GAM predicts that an Y-on-Pd substitution (site 1 of 3) in PdSe (P4₂/m) (1 out of 16) has a density of states within about 0.4 eV of the Fermi level of 0.277 states/eV per atom.